First-principles data

crystal, system, method, E_vac − E_VBM [eV]
ordered W0.5Mo0.5Te2, "2D form, in-plane strain: -2%, biaxial", PBE0@PBE, 5.2